| Compound | Case | Theory | Remark | Result |
|---|---|---|---|---|
| solution-phase oxidation of the Ge-Ge linkage of GeH2(OH)-GeH3 (a molecular cluster representing germanium) by CH3C(O)OOH together with HF in water | 3 further explicit waters, etchant at 1 mol/L, its parts already together, multistep oxidation | ωB97M-V/C-PCM//B3LYP-D4 | this method missed its lab check; the change with temperature is unreliable; probably too high, as this functional overestimates saddles with a long O-O bond; ωB97M-V's barriers for Ge and SiGe are far above those from measured etch rates | lg(k/s⁻¹) per bond from Eyring theory at 80 °C and c(preassociated etchant) = 1 mol/L -4.7 |
| water-only wet etch step on an oxidized Zr nitride surface (cluster ZrF3-NHZr(OH)3, Zr-N bond hydrolyzed) | 3 further explicit waters, in pure water, hydrolysis | r²SCAN-D4/SMD//B3LYP-D4 | this method missed its lab check; the change with temperature is unreliable; the metal has fewer neighbors than in many solids, so may react far more easily than its film; the metal may hold too few waters; ωB97M-V's barriers on metals are below measured ones; forms with a further bridge, which can be much lower, were left out | log₁₀(k_TST/s⁻¹) per bond (pure H₂O, 80 °C) 4.9; log₁₀(k_TST/s⁻¹) per bond (pure H₂O, 160 °C) 6.5 |
| aqueous oxidation of the Si-Si bond of SiF-Si at a corner of a ten-atom cage cut from silicon and capped with H, as on a (111) face (a cluster model of silicon) by H2SO5 | 3 further explicit waters, etchant at 1 mol/L, its parts already together, one-step oxidation | r²SCAN-D4/SMD//B3LYP-D4 | this method missed its lab check; the change with temperature is unreliable | lg(k/s⁻¹) per bond from Eyring theory at 80 °C and c(preassociated etchant) = 1 mol/L 0.1; lg(k/s⁻¹) per bond from Eyring theory at 130 °C and c(preassociated etchant) = 1 mol/L 0.4 |
| the aqueous cleavage of the Si-H bond of SiH(GeH3)(OH)-H (a cluster model of SiGe) by HF2⁻ | 3 further explicit waters, etchant at 1 mol/L, associative path | r²SCAN-D4/SMD//B3LYP-D4 | this method missed its lab check; the change with temperature is unreliable | log10 of the Eyring rate constant per bond (s⁻¹) at 80 °C and 1 M etchant 3.4 |
| H3O⁺-assisted cleavage of the Zr–N bond in ZrF3-NH2 (a model cluster for the oxidized zirconium nitride surface) by HF in water | 3 further explicit waters, etchant at 1 mol/L, its parts already together, a path on which the metal first binds the new group | LC-ωPBE-D3(BJ)/SMD//B3LYP-D4 | this method missed its lab check; the change with temperature is unreliable; the metal has fewer neighbors than in many solids, so may react far more easily than its film; the metal may hold too few waters; ωB97M-V's barriers on metals are below measured ones | lg(k/s⁻¹) per bond from Eyring theory at 80 °C and c(preassociated etchant) = 1 mol/L 4.4 |
| Si–H hydrolysis step for Si(SiH3)2(OH)-H in water, facilitated by NH3 (silicon cluster model) | 3 further explicit waters, etchant at 1 mol/L, associative path | ωB97M-V/C-PCM//B3LYP-D4 | this method missed its lab check; the change with temperature is unreliable; rough, as its top isn't a saddle | log10 of the Eyring rate constant per bond (s⁻¹) at 80 °C and 1 M etchant -0.5 |
| aqueous oxidation of the Si-Si bond of Si(BH3⁻)(SiH3)(OH)-SiH3 (a cluster model of silicon with boron) by peracetic acid | 3 further explicit waters, etchant at 1 mol/L, one-step oxidation | PBE0-D3(BJ)/SMD//B3LYP-D4 | this method missed its lab check; the change with temperature is unreliable | log10 of the Eyring rate constant per bond (s⁻¹) at 80 °C and 1 M etchant -1.2 |
| the aqueous cleavage of the Si-N bond of SiF3-NHBH2 (a cluster model of SiBN) by H3PO4 | 3 further explicit waters, etchant at 1 mol/L, associative path | PBE0-D3(BJ)/SMD//B3LYP-D4 | this method missed its lab check; the change with temperature is unreliable; ωB97M-V's Si-N barriers are far below those from measured etch rates | log10 of the Eyring rate constant per bond (s⁻¹) at 80 °C and 1 M etchant 2.8; log10 of the Eyring rate constant per bond (s⁻¹) at 160 °C and 1 M etchant 2.8 |
| GeH(GeH3)(OH)-GeH3 + F⁻ + NH4⁺ in water, Ge-Ge bond cleavage (cluster model of germanium) | 3 further explicit waters, etchant at 1 mol/L, its parts already together, direct path with no adduct | ωB97M-V/C-PCM//B3LYP-D4 | this method missed its lab check; the change with temperature is unreliable; ωB97M-V's barriers for Ge and SiGe are far above those from measured etch rates | lg(k/s⁻¹) per bond from Eyring theory at 80 °C and c(preassociated etchant) = 1 mol/L -7.4 |
| Si–O bond breaking by HF2⁻ in aqueous solution for Si(C6H5)(OH)2–OSiH3, a cluster model of a low-k dielectric film or silane monolayer | 3 further explicit waters, etchant at 1 mol/L, associative path | ωB97M-V/C-PCM//B3LYP-D4 | this method missed its lab check; the change with temperature is unreliable | log10 of the Eyring rate constant per bond (s⁻¹) at 80 °C and 1 M etchant 3.6 |
| the aqueous cleavage of the Si-H bond of SiH(SiH3)2-H (a cluster model of silicon) by F⁻ | no further explicit waters, etchant at 1 mol/L, associative path | r²SCAN-D4/SMD//B3LYP-D4 | this method missed its lab check; the change with temperature is unreliable; rough, as its top isn't a saddle; with so few waters the barrier may be far off | log10 of the Eyring rate constant per bond (s⁻¹) at 80 °C and 1 M etchant -0.7 |
| aqueous cleavage of the Si-N bond of Si(SiH3)2(NH2)-NHSiH3 (a cluster model of silicon-rich nitride) by water (helped by H3PO4) | 3 further explicit waters, etchant at 1 mol/L, associative path | LC-ωPBE-D3(BJ)/SMD//B3LYP-D4 | this method missed its lab check; the change with temperature is unreliable; probably overstates the barrier, as another protonated group would leave first; ωB97M-V's Si-N barriers are far below those from measured etch rates | log10 of the Eyring rate constant per bond (s⁻¹) at 80 °C and 1 M etchant 6.7; log10 of the Eyring rate constant per bond (s⁻¹) at 160 °C and 1 M etchant 7.7 |
| the aqueous cleavage of the Sn-O bond of Sn(OH)3-OIn(OH)2(H2O) (a cluster model of an oxide of In, Ga, Zn or Sn, such as IGZO or ITO) by HF2⁻ | 3 further explicit waters, etchant at 1 mol/L, a path on which the metal first binds the new group | r²SCAN-D4/SMD//B3LYP-D4 | this method missed its lab check; the change with temperature is unreliable; the metal has fewer neighbors than in many solids, so may react far more easily than its film; the metal may hold too few waters; ωB97M-V's barriers on metals are below measured ones; forms with a further bridge, which can be much lower, were left out | log10 of the Eyring rate constant per bond (s⁻¹) at 80 °C and 1 M etchant 2.8 |
| scission of the Si-N bond of Si(NHSiH3)2(NH2)-NHSiH3 (a Si3N4 model cluster) by HF2⁻ in aqueous solution | 3 further explicit waters, etchant at 1 mol/L, associative path | ωB97M-V/SMD//B3LYP-D4 | this method missed its lab check; the change with temperature is unreliable; probably overstates the barrier, as another protonated group would leave first; ωB97M-V's Si-N barriers are far below those from measured etch rates | log10 of the Eyring rate constant per bond (s⁻¹) at 80 °C and 1 M etchant 0.9 |
| SiH3–OSiH3 + OH⁻ reaction in water (Si–O cleavage, cluster model of HSQ) | 3 further explicit waters, etchant at 1 mol/L, associative path | ωB97M-V/C-PCM//B3LYP-D4 | this method missed its lab check; the change with temperature is unreliable | log10 of the Eyring rate constant per bond (s⁻¹) at 80 °C and 1 M etchant 6.9 |
| aqueous cleavage of the Si-Si bond of SiH(OSiH3)(SiH3)-SiH3 (a cluster model of silicon's native oxide) by OH⁻ with N(CH3)4⁺ | 3 further explicit waters, etchant at 1 mol/L, its parts already together, associative path | ωB97M-V/C-PCM//B3LYP-D4 | this method missed its lab check; the change with temperature is unreliable; rough, as its top isn't a saddle | lg(k/s⁻¹) per bond from Eyring theory at 80 °C and c(preassociated etchant) = 1 mol/L 6.9 |
| aqueous cleavage of the Si-C bond of Si(OH)3-CH2F (a cluster model of a low-k film, as made or after a plasma) by OH⁻ | 3 further explicit waters, etchant at 1 mol/L, associative path | r²SCAN-D4/SMD//B3LYP-D4 | this method missed its lab check; the change with temperature is unreliable | log10 of the Eyring rate constant per bond (s⁻¹) at 80 °C and 1 M etchant -3.0 |
| the aqueous cleavage of the Si-O bond of Si(CH2CH2CF3)(CH3)2-OSiH3 (a cluster model of a silylated oxide or low-k film) by HF | 3 further explicit waters, etchant at 1 mol/L, associative path | r²SCAN-D4/SMD//B3LYP-D4 | this method missed its lab check; the change with temperature is unreliable | log10 of the Eyring rate constant per bond (s⁻¹) at 80 °C and 1 M etchant -3.9 |
| the aqueous cleavage of the Hf-O bond of Hf(OH)3-OSi(OH)3 (a cluster model of a silicate of Hf) by acid hydrolysis with H3O⁺ | 3 further explicit waters, etchant at 1 mol/L, hydrolysis | ωB97M-V/C-PCM//B3LYP-D4 | this method missed its lab check; the change with temperature is unreliable; the metal has fewer neighbors than in many solids, so may react far more easily than its film; the metal may hold too few waters; ωB97M-V's barriers on metals are below measured ones; forms with a further bridge, which can be much lower, were left out | log10 of the Eyring rate constant per bond (s⁻¹) at 80 °C and 1 M etchant 3.8; log10 of the Eyring rate constant per bond (s⁻¹) at 160 °C and 1 M etchant 5.2 |
| the aqueous cleavage of the Zr-O bond of Zr(OSiH3)2(OH)-OSiH3 (a cluster model of a silicate of Zr) by HF | 3 further explicit waters, etchant at 1 mol/L, a path on which the metal first binds the new group | LC-ωPBE-D3(BJ)/SMD//B3LYP-D4 | this method missed its lab check; the change with temperature is unreliable; the metal has fewer neighbors than in many solids, so may react far more easily than its film; the metal may hold too few waters; ωB97M-V's barriers on metals are below measured ones; forms with a further bridge, which can be much lower, were left out | log10 of the Eyring rate constant per bond (s⁻¹) at 80 °C and 1 M etchant 4.8 |
| aqueous cleavage of the Si-Sb bond of SiF3-SbH2 (a cluster model of antimony-doped silicon) by F⁻ | 3 further explicit waters, etchant at 1 mol/L, associative path | PBE0-D3(BJ)/SMD//B3LYP-D4 | this method missed its lab check; the change with temperature is unreliable; rough, as its top isn't a saddle | log10 of the Eyring rate constant per bond (s⁻¹) at 80 °C and 1 M etchant 6.0 |
| F⁻ attack on a Ge(OH)-OGeOH cluster representing GeO with Ge–O bond rupture in aqueous medium | 3 further explicit waters, etchant at 1 mol/L, associative path | LC-ωPBE-D3(BJ)/SMD//B3LYP-D4 | this method missed its lab check; the change with temperature is unreliable; counts from a minimum that may not be reached | log10 of the Eyring rate constant per bond (s⁻¹) at 80 °C and 1 M etchant 3.2 |
| acidic H3O⁺-promoted hydrolysis of GeH(GeH3)2-GeH3 in water breaking the Ge-Ge bond (cluster model of Ge) | 3 further explicit waters, etchant at 1 mol/L, dissociative path | PBE0-D3(BJ)/SMD//B3LYP-D4 | this method missed its lab check; the change with temperature is unreliable; ωB97M-V's barriers for Ge and SiGe are far above those from measured etch rates | log10 of the Eyring rate constant per bond (s⁻¹) at 80 °C and 1 M etchant -16.3; log10 of the Eyring rate constant per bond (s⁻¹) at 160 °C and 1 M etchant -12.5 |
| Si-N bond breaking by acid hydrolysis (H3O⁺, aqueous) in the SiF3-N(CH3)2 cluster model of SiCN | 3 further explicit waters, etchant at 1 mol/L, associative path | LC-ωPBE-D3(BJ)/SMD//B3LYP-D4 | this method missed its lab check; the change with temperature is unreliable; ωB97M-V's Si-N barriers are far below those from measured etch rates | log10 of the Eyring rate constant per bond (s⁻¹) at 80 °C and 1 M etchant 3.6; log10 of the Eyring rate constant per bond (s⁻¹) at 160 °C and 1 M etchant 3.6 |
| aqueous In(OH)2(H2O)-PH2 + OH⁻ reaction (In–P cleavage, InP cluster model) | 3 further explicit waters, etchant at 1 mol/L, hydrolysis | ωB97M-V/C-PCM//B3LYP-D4 | this method missed its lab check; the change with temperature is unreliable; the metal has fewer neighbors than in many solids, so may react far more easily than its film; the metal may hold too few waters; ωB97M-V's barriers on metals are below measured ones | log10 of the Eyring rate constant per bond (s⁻¹) at 80 °C and 1 M etchant -3.1 |
| the aqueous cleavage of the Ge-Si bond of GeH2(SiH3)-SiH3 (a cluster model of SiGe) by OH⁻ | 1 further explicit water, etchant at 1 mol/L, direct path with no adduct | DLPNO-CCSD(T)/CBS//B3LYP-D4 plus ωB97M-V/SMD solvation | this method missed its lab check; the change with temperature is unreliable; with so few waters the barrier may be far off; ωB97M-V's barriers for Ge and SiGe are far above those from measured etch rates | log10 of the Eyring rate constant per bond (s⁻¹) at 80 °C and 1 M etchant -3.3 |
| aqueous Ta-O scission with HF as the etching species (TaO(OH)2-OTaO(OH)2 cluster for Ta2O5) | no further explicit waters, etchant at 1 mol/L, a path on which the metal first binds the new group | ωB97M-V/C-PCM//B3LYP-D4 | this method missed its lab check; the change with temperature is unreliable; the metal has fewer neighbors than in many solids, so may react far more easily than its film; the metal may hold too few waters; ωB97M-V's barriers on metals are below measured ones; forms with a further bridge, which can be much lower, were left out | log10 of the Eyring rate constant per bond (s⁻¹) at 80 °C and 1 M etchant -0.1 |
| Sn-O bond breaking by acid hydrolysis (H3O⁺, aqueous) in the Sn(OH)3-OSn(OH)3 cluster model of SnO2 | 6 further explicit waters, etchant at 1 mol/L, hydrolysis | LC-ωPBE-D3(BJ)/SMD//B3LYP-D4 | this method missed its lab check; the change with temperature is unreliable; the metal has fewer neighbors than in many solids, so may react far more easily than its film; the metal may hold too few waters; ωB97M-V's barriers on metals are below measured ones; forms with a further bridge, which can be much lower, were left out | log10 of the Eyring rate constant per bond (s⁻¹) at 80 °C and 1 M etchant 3.8; log10 of the Eyring rate constant per bond (s⁻¹) at 160 °C and 1 M etchant 5.4 |
| aqueous Y(OH)F(H2O)-OY(OH)2(H2O) + HF2⁻ reaction (Y–O cleavage, Y2O3 cluster model) | 3 further explicit waters, etchant at 1 mol/L, a path on which the metal first binds the new group | PBE0-D3(BJ)/SMD//B3LYP-D4 | this method missed its lab check; the change with temperature is unreliable; the metal has fewer neighbors than in many solids, so may react far more easily than its film; the metal may hold too few waters; ωB97M-V's barriers on metals are below measured ones; forms with a further bridge, which can be much lower, were left out | log10 of the Eyring rate constant per bond (s⁻¹) at 80 °C and 1 M etchant 5.7 |
| SiH(NH2)2-H + HO2⁻ reaction in water oxidizing the Si-H bond (cluster model of hydrogen-rich nitride or polysilazane) | 3 further explicit waters, etchant at 1 mol/L, multistep oxidation | PBE0-D3(BJ)/SMD//B3LYP-D4 | this method missed its lab check; the change with temperature is unreliable; probably overstates the barrier, as another protonated group would leave first | log10 of the Eyring rate constant per bond (s⁻¹) at 80 °C and 1 M etchant 2.9 |
| Si-H bond oxidation by H2O2 with F⁻ ions in aqueous solution, SiH2(GeH3)-H cluster model of SiGe | 3 further explicit waters, etchant at 1 mol/L, its parts already together, multistep oxidation | LC-ωPBE-D3(BJ)/SMD//B3LYP-D4 | this method missed its lab check; the change with temperature is unreliable | lg(k/s⁻¹) per bond from Eyring theory at 80 °C and c(preassociated etchant) = 1 mol/L -11.0 |
| combined attack of HF and H3O⁺ on a SiH(GeH3)2-OH cluster representing SiGe with Si–O bond rupture in aqueous medium | 3 further explicit waters, etchant at 1 mol/L, its parts already together, associative path | LC-ωPBE-D3(BJ)/SMD//B3LYP-D4 | this method missed its lab check; the change with temperature is unreliable | lg(k/s⁻¹) per bond from Eyring theory at 80 °C and c(preassociated etchant) = 1 mol/L 4.9 |